Si2N2O (space group Cmc21, orthorhombic), Al-B pair (AlSi–BSi), ground-state structure at each charge state q by DD-r²SCAN (remark: the supercell may bias an open shell's anisotropy; not checked against measurements) => strain derivative of the defect formation energy, dE_f/dε, for biaxial tension in the (001) plane, q = -1, E_F at the VBM 15 meV/%, linear coefficient of E_f(ε) for uniaxial stress in the [100] direction, ε > 0 in tension, charge state -1, ε_F at the VBM -15 meV/%
InGaZnO4 (amorphous, quench rate = 3 K/ps), O atom (bonded to 1 In, 1 Ga and 1 Zn; 2.80 Å from the defect) at an O vacancy with one H 2.4 Å away (charge -1; as H on metal; the missing O was bonded to 2 Ga and 1 Zn; the metals nearest to the vacant site are Zn at 1.4 Å, Ga at 1.4 Å, Ga at 2.0 Å, Zn at 3.4 Å and Zn at 3.7 Å) by LAK on r²SCAN geometries (remark: such values missed their lab check; a learned potential made the glass; it may ionize in a larger cell; metals trap two of the electrons, and in HSE06 such forms are almost never as stable as charge +1) => ¹⁷O quadrupole coupling C_Q (eQV_zz/h) 5.06 MHz
fluorinated α-Al2O3(0001), with 10.2 F per nm², ligand transfer F* + SiCl3(CH3) → Cl* + SiFCl2(CH3), which hands Cl to a top Al atom (originally bonded to 2 O and 2 F), 1.37 nm² cell by HSE06-D3(BJ)//r²SCAN+rVV10 (remark: r2SCAN+rVV10 missed its lab check on barriers; a more strongly bound state lies off this path; the barrier may be largely the molecule's release from another site; the starting site has a lower form) => E_a,overall (largest rise from any state to a later one, incl. desorption) 0.57 eV
InP (space group F-43m), ordered alloy with B on 1 of 8 In sites, neutral In7BP8 cell of symmetry F-43m, in tension along [111], other stresses relaxed by r2SCAN (remark: the structure may change to another form before the highest stress) => bond distance r_B–P (bond with the largest elongation, ε_tensile = 5.3%) 2.987 Å, bond distance r_B–P (bond with the largest elongation, ε_tensile = 7.8%) 3.279 Å, bond distance r_B–P (bond with the largest elongation, ε_tensile = 10.3%) 3.468 Å, bond distance r_B–P (bond with the largest elongation, ε_tensile = 12.8%) 3.655 Å, bond distance r_B–P (bond with the largest elongation, ε_tensile = 15.3%) 3.818 Å, bond distance r_B–P (bond with the largest elongation, ε_tensile = 17.8%) 3.939 Å